DFT results

Compound; Functional; Result
gaseous SiH2(C2H4); PBE0-D3(BJ); "dipole moment μ 0.10 D; energy of the highest occupied molecular orbital -6.91 eV; calculated E_gap (HOMO-LUMO) 6.81 eV; E_ZPE 182.4 kJ/mol; standard molar entropy at 298 K 266 J/(mol K); harmonic vibrational frequency of the most intense IR band 2271 1/cm"
gaseous B(CH3)3; ωB97X-D3(BJ); molecular dipole moment 0.02 D